Calculated properties

formula & space group & case & theory & remark & result \\
\hline
monoclinic Sc4SiGe3 & Cm, No. 8 & - & r2SCAN & - & θ_D from the mean sound velocity 470.1 K \\
monoclinic Sr2Ge3Se8 & C2/m, No. 12 & - & PBEsol & - & enthalpy of formation -0.63 eV atom⁻¹ \\
monoclinic SiGe5N8 & Pm, No. 6 & - & evGW0@r²SCAN & - & theoretical E_gap 4.84 eV \\
ZrTiSiGe & Pmmm & - & r2SCAN & - & lattice constant a 3.820 Å; b lattice parameter 3.824 Å; lattice parameter c 4.680 Å; density ρ 5.823 g cm⁻³; mean nearest-neighbour (NN) spacing 2.703 Å \\
Hf3Ge2 & P4/mbm & +4.5% shear strain between [001] and [110] & HSE03+SOC & - & D(E) averaged from about 0.2 eV below to about 0.2 eV above E_F 0.541 states/eV per atom \\
PbZn5S6 & P3m1 & - & PBEsol & - & density ρ 4.759 g cm⁻³; mean nearest-neighbour (NN) spacing 2.359 Å; lattice constant a 3.828 Å; lattice parameter c 19.98 Å; mean Zn-site bond distance (CN = 4) 2.332 Å \\
BaSrGa6AlIn & Imm2 & +2% biaxial strain in the (010) plane & PBEsol & - & half-trace of the in-plane stress tensor (compression negative) 1.745 GPa \\
cubic VMnFeGa & F-43m, No. 216 & +3.6% uniaxial strain along [111] & r2SCAN & doubtful & D(E) averaged from about 0.2 eV below to about 0.2 eV above E_F 0.709 states/eV per atom; Fermi velocity averaged over the Fermi surface 2.414 10⁵ m/s; spin polarization near the Fermi level -24.56 %; largest local magnetic moment (spin contribution) 3.563 μ_B; element-resolved orbital moment for the most magnetic element 0.014 μ_B; elastic strain energy 11.34 meV atom⁻¹ \\
tetragonal Ag2CoI4 & P-42m, No. 111 & spins parallel & TM & - & total magnetic moment per atom 0.43 μB/atom \\
monoclinic Co6HfZr2Si6 & C2/m, No. 12 & - & PBEsol & - & D(E) averaged from about 0.4 eV below to about 0.4 eV above E_F 0.569 states/eV per atom \\
trigonal AlBNSb & P3m1, No. 156 & - & r²SCAN+rVV10 & - & enthalpy of formation 0.07 eV atom⁻¹ \\
orthorhombic GdWO4 & Cmmm, No. 65 & - & TASK & - & total magnetic moment per atom 1.33 μB/atom \\